When LiCa₂NiN₂ [Pmmm] (wavelength: 5000, thickness: 10) is calculated with r2SCAN, the plasma energy (minimum over polarisation directions) is 0.05 eV, the ratio of the two largest principal plasma energies (smaller/larger) is 0.50, the optical reflectivity at a wavelength of 5000 nm is 69 %, the −ε1/ε2 at 5000 nm is 1.96, the CIE 1976 lightness (L*) is 53 and the a* is 2.

When SrSc₄O₆ [Cmcm] is calculated with r2SCAN, the plasma energy (minimum over polarisation directions) is 1.05 eV, the ratio of the two largest principal plasma energies (smaller/larger) is 0.95, the solar absorptance of a flat surface is 53 %, the luminous transmittance in daylight (10 nm film) is 85 %, the −ε1/ε2 at 633 nm is 0.59 and the optical reflectivity at a wavelength of 633 nm is 53 %.

When MgScZr₂N₄ [I4̄m2] is calculated with r2SCAN, the plasma energy (minimum over polarisation directions) is 4.08 eV, the ratio of the two largest principal plasma energies (smaller/larger) is 1, the solar absorptance of a flat surface is 53 %, the luminous transmittance in daylight (10 nm film) is 89 %, the −ε1/ε2 at 633 nm is 0.00 and the optical reflectivity at a wavelength of 633 nm is 5 %.

When CaScO₂ [Fd3̄m] is calculated with r2SCAN, the plasma energy (minimum over polarisation directions) is 4.56 eV, the ratio of the two largest principal plasma energies (smaller/larger) is 1, the solar absorptance of a flat surface is 26 %, the luminous transmittance in daylight (10 nm film) is 89 %, the −ε1/ε2 at 633 nm is 4.17 and the optical reflectivity at a wavelength of 633 nm is 83 %.

When Y₄NbN₅ [C2/m] is calculated with r2SCAN, the plasma energy (minimum over polarisation directions) is 3.44 eV, the ratio of the two largest principal plasma energies (smaller/larger) is 0.89, the solar absorptance of a flat surface is 55 %, the luminous transmittance in daylight (200 nm film) is 5 %, the −ε1/ε2 at 555 nm is 0.00 and the optical reflectivity at a wavelength of 555 nm is 13 %.

When Co₃GeSi₅ [P3m1] (wavelength: 555, thickness: 10) is calculated with PBEsol, the plasma energy (minimum over polarisation directions) is 5.55 eV, the ratio of the two largest principal plasma energies (smaller/larger) is 1, the optical reflectivity at a wavelength of 555 nm is 34 %, the −ε1/ε2 at 555 nm is 0.00, the CIE 1976 lightness (L*) is 65 and the a* is -1.

We ran r2SCAN on Co₂Ti₁₀N₅TeI₂ [P4̄m2] (wavelength: 555, thickness: 200) and found that its plasma energy (minimum over polarisation directions) is 0.02 eV, its ratio of the two largest principal plasma energies (smaller/larger) is 1, its optical reflectivity at a wavelength of 555 nm is 32 %, its −ε1/ε2 at 555 nm is 0.00, its CIE 1976 lightness (L*) is 64 and its a* is 5.

We ran PBEsol on LiMg₄Cu₄Ge₄ [P4̄3m] (wavelength: 633, thickness: 10) and found that its plasma energy (minimum over polarisation directions) is 5.84 eV, its ratio of the two largest principal plasma energies (smaller/larger) is 1, its photon-energy span of the optically clear window above the lowest-lying plasmon mode is 0.00 eV, its optical reflectivity at a wavelength of 633 nm is 16 %, its −ε1/ε2 at 633 nm is 0.00 and its CIE 1976 lightness (L*) is 66.

We ran r2SCAN on Rb₁₄Cu₃₀Au₁₅ [P4/mmm] (wavelength: 633, thickness: 10) and found that its plasma energy (minimum over polarisation directions) is 0.01 eV, its ratio of the two largest principal plasma energies (smaller/larger) is 1, its optical reflectivity at a wavelength of 633 nm is 18 %, its −ε1/ε2 at 633 nm is 0.00, its CIE 1976 lightness (L*) is 55 and its a* is -6.

We ran r2SCAN on CuZnSe₂ [R3m] and found that its plasma energy (minimum over polarisation directions) is 0.72 eV, its ratio of the two largest principal plasma energies (smaller/larger) is 1, its solar absorptance of a flat surface is 57 %, its luminous transmittance in daylight (10 nm film) is 91 %, its −ε1/ε2 at 633 nm is 0.00 and its optical reflectivity at a wavelength of 633 nm is 10 %.

When Tl₃Ta₂O₆ [P6₃/mcm] is calculated with r2SCAN+rVV10, the plasma energy (minimum over polarisation directions) is 0.07 eV, the ratio of the two largest principal plasma energies (smaller/larger) is 1, the solar absorptance of a flat surface is 49 %, the luminous transmittance in daylight (10 nm film) is 71 %, the −ε1/ε2 at 633 nm is 0.29 and the optical reflectivity at a wavelength of 633 nm is 45 %.

We ran r2SCAN on Sc₁₇CO₆N₁₀ [C2/m] and found that its plasma energy (minimum over polarisation directions) is 3.04 eV, its ratio of the two largest principal plasma energies (smaller/larger) is 0.73, its solar absorptance of a flat surface is 49 %, its luminous transmittance in daylight (200 nm film) is 10 %, its −ε1/ε2 at 555 nm is 0.00 and its optical reflectivity at a wavelength of 555 nm is 7 %.

We ran r2SCAN+rVV10 on Sr3SbO [Pm-3m] and found that its plasma energy (minimum over polarisation directions) is 3.57 eV, its ratio of the two largest principal plasma energies (smaller/larger) is 1, its solar absorptance of a flat surface is 58 %, its luminous transmittance in daylight (10 nm film) is 93 %, its −ε1/ε2 at 633 nm is 0.00 and its optical reflectivity at a wavelength of 633 nm is 9 %.

We ran r2SCAN on Na₂Sb₅O₁₂ [R3] and found that its plasma energy (minimum over polarisation directions) is 0.15 eV, its ratio of the two largest principal plasma energies (smaller/larger) is 1, its solar absorptance of a flat surface is 86 %, its luminous transmittance in daylight (200 nm film) is 36 %, its −ε1/ε2 at 555 nm is 0.00 and its optical reflectivity at a wavelength of 555 nm is 10 %.

We ran r2SCAN on K₁₂MoO₆ [R3̄] and found that its plasma energy (minimum over polarisation directions) is 1.76 eV, its ratio of the two largest principal plasma energies (smaller/larger) is 1, its solar absorptance of a flat surface is 57 %, its luminous transmittance in daylight (10 nm film) is 92 %, its −ε1/ε2 at 633 nm is 0.87 and its optical reflectivity at a wavelength of 633 nm is 42 %.

When KMo₃S₃ [P6₃/m] is calculated with r2SCAN, the plasma energy (minimum over polarisation directions) is 0.03 eV, the ratio of the two largest principal plasma energies (smaller/larger) is 0.01, the solar absorptance of a flat surface is 65 %, the luminous transmittance in daylight (200 nm film) is 6 %, the −ε1/ε2 at 555 nm is 0.00 and the optical reflectivity at a wavelength of 555 nm is 35 %.

When CaN4 [I4/mmm] (wavelength: 633, thickness: 10) is calculated with r2SCAN, the plasma energy (minimum over polarisation directions) is 2.43 eV, the ratio of the two largest principal plasma energies (smaller/larger) is 1, the photon-energy span of the optically clear window above the lowest-lying plasmon mode is 1.30 eV, the optical reflectivity at a wavelength of 633 nm is 64 %, the −ε1/ε2 at 633 nm is 2.25 and the CIE 1976 lightness (L*) is 80.

When YB₂C₂ [P4/mbm] is calculated with r2SCAN, the plasma energy (minimum over polarisation directions) is 5.19 eV, the ratio of the two largest principal plasma energies (smaller/larger) is 1, the solar absorptance of a flat surface is 48 %, the luminous transmittance in daylight (10 nm film) is 65 %, the −ε1/ε2 at 633 nm is 0.03 and the optical reflectivity at a wavelength of 633 nm is 43 %.

We ran r2SCAN on cubic perovskite SrFeO₃ [Pm3̄m] and found that its plasma energy (minimum over polarisation directions) is 3.73 eV, its ratio of the two largest principal plasma energies (smaller/larger) is 1, its solar absorptance of a flat surface is 58 %, its luminous transmittance in daylight (10 nm film) is 40 %, its −ε1/ε2 at 633 nm is 0.00 and its optical reflectivity at a wavelength of 633 nm is 33 %.

When CaAg6Mg2Ge4O12 [C2/m] is calculated with r2SCAN, the plasma energy (minimum over polarisation directions) is 0.01 eV, the ratio of the two largest principal plasma energies (smaller/larger) is 1, the solar absorptance of a flat surface is 53 %, the luminous transmittance in daylight (10 nm film) is 97 %, the −ε1/ε2 at 633 nm is 0.00 and the optical reflectivity at a wavelength of 633 nm is 53 %.

We ran r2SCAN on C₁₄H₃F₄ [P6̄] and found that its plasma energy (minimum over polarisation directions) is 0.13 eV, its ratio of the two largest principal plasma energies (smaller/larger) is 1, its solar absorptance of a flat surface is 66 %, its luminous transmittance in daylight (10 nm film) is 95 %, its −ε1/ε2 at 633 nm is 0.00 and its optical reflectivity at a wavelength of 633 nm is 3 %.

When Ni4AlSi3 [R3] (wavelength: 1240, thickness: 10) is calculated with r2SCAN, the plasma energy (minimum over polarisation directions) is 3.12 eV, the ratio of the two largest principal plasma energies (smaller/larger) is 1, the optical reflectivity at a wavelength of 1240 nm is 56 %, the −ε1/ε2 at 1240 nm is 0.00, the CIE 1976 lightness (L*) is 79 and the a* is -2.

When Y₂NCl₂ [P3̄m1] is calculated with r2SCAN+D4, the plasma energy (minimum over polarisation directions) is 0.44 eV, the ratio of the two largest principal plasma energies (smaller/larger) is 1 and the solar absorptance of a flat surface is 62 %.

We ran r2SCAN on YSc₂O₄ [Cmcm] and found that its plasma energy (minimum over polarisation directions) is 1.43 eV, its ratio of the two largest principal plasma energies (smaller/larger) is 0.45, its solar absorptance of a flat surface is 63 %, its luminous transmittance in daylight (10 nm film) is 88 %, its −ε1/ε2 at 633 nm is 0.28 and its optical reflectivity at a wavelength of 633 nm is 37 %.